compound	case	theory	remark	ligand uptake energy (negative = exothermic) [eV]
fluorinated α-Al2O3(0001), with 10.2 F per nm²	reaction Al* + F* + SiH4(g) → AlH* + SiH3F(g) at a top Al atom (originally bonded to 3 F and 3 O), in a rebuilt form of the surface, 1.37 nm² cell	r2SCAN+rVV10	not checked against measurements; a state may be metastable; the starting site has a lower form; the surface has many rebuilt forms, and lower ones may exist	0.73
α-AlF3(01-12) with an added AlF3 monomer	reaction Al* + F* + H2(g) → AlH* + HF(g) at the added Al atom (originally bonded to 5 F), 1.92 nm² cell	RPBE//r2SCAN+rVV10	not checked against measurements	1.48